Simulation summary

Formula, Space group, Method, Remark, Ferromagnetic stabilization energy relative to the lowest competing magnetic order [meV per magnetic atom]
CoNi2Cu2, R-3m, r2SCAN, the magnetic order is undecided, -2
Ba2MgGe2, P4/mbm, r2SCAN, -, 25.8